When Rh substituting for Zn in zinc(II) selenide is calculated with r2SCAN meta-GGA (remark: the spin is unsure), the local moment on the Rh atom (charge 0, in its PAW sphere) is 1.87 μB and the local moment on the Rh atom (charge -1, in its PAW sphere) is 1.43 μB.